Computed values

We ran DD-RSH-CAM on a neutral S-on-Se antisite in CdZn3S3Se (Cm) (32-atom cell) and found that its calculated largest gap near E<sub>F</sub> is 3.208 eV and its calculated HOMO-LUMO energy gap ΔE<sub>HL</sub> is 3.208 eV.
We ran B3PW91 on a Se atom occupying a S lattice site (site 1 of 3) in monoclinic Ge<sub>2</sub>Sb<sub>4</sub>S<sub>3</sub>Te<sub>5</sub> (Cm) (on 1 of 9 sublattice sites) (remark: doubtful) and found that its calculated largest gap near E<sub>F</sub> is 0.440 eV and its calculated HOMO-LUMO energy gap ΔE<sub>HL</sub> is 0.440 eV.